At the r2SCAN level, AlTi3C4 (space group Pm-3m, No. 221) shows a bulk modulus K of 246 GPa.

According to r2SCAN, Ca6N3ClF2 (space group P-3m1, No. 164) has a bulk modulus K of 71 GPa.

At the r²SCAN+rVV10 level, Zr2Ge2SbTe (space group P4mm, No. 99) shows a bulk modulus K of 101 GPa.

According to r2SCAN, Al4CuCa2Ge2 (space group I4/mmm, No. 139) has a bulk modulus K of 69 GPa.